{"formula": "SnCuF₈", "sg": "#65", "xc": "optB86b-vdW", "energy of formation [eV/atom]": -1.71}
{"formula": "K2VAsO5", "sg": "Pm", "xc": "r2SCAN meta-GGA", "energy of formation [eV/atom]": -2.14}